compound & symmetry & case & theory & result \\
\hline
WGe2 & I4/mmm, #139 & +2% (001) biaxial strain & SevenNet-l3i5 (machine-learned potential) & strain energy per atom 12.30 meV/atom; average in-plane stress (tensile positive) 6.165 GPa \\
CsCl-type KH & - & +1.2% (001) biaxial strain & PET-OMat-S+D3(BJ) (machine-learned potential) & strain energy per atom 0.950 meV/atom; average in-plane stress (tensile positive) 0.655 GPa \\
In4Ga3P3As4 & R3m, #160 & uniaxial strain ∥ [0001]: +1.5% & r²SCAN & strain energy per atom 2.109 meV/atom; longitudinal stress in uniaxial tension (+) or compression (−) 1.812 GPa \\
AcLaTl2Se2S2 & P2/m, #10 & shear strain of +2.25% between the [010] and [100] directions & r2SCAN-L & strain energy per atom 1.205 meV/atom; shear stress σ_s 0.544 GPa \\
CoPdNi2 & R3m & +2.4% biaxial strain in the (0001) plane, other dimensions held & EAM (force field) & strain energy per atom 14.53 meV/atom; average in-plane stress (tensile positive) 7.449 GPa \\
Hg4SSeTe2 & I-42m, #121 & uniaxial strain ∥ [110]: +2.4% & BEEF-vdW & strain energy per atom 1.867 meV/atom; longitudinal stress in uniaxial tension (+) or compression (−) 0.742 GPa \\
Ga3P2Sb & I-4m2 & +1.6% biaxial strain in the (001) plane & r²SCAN & strain energy per atom 4.295 meV/atom; average in-plane stress (tensile positive) 1.910 GPa \\
Hg2Zn3Se4Te & R3m, #160 & -0.5% (0001) biaxial strain & SevenNet-l3i5+D3(BJ) (machine-learned potential) & strain energy per atom 0.356 meV/atom; average in-plane stress (tensile positive) -0.437 GPa \\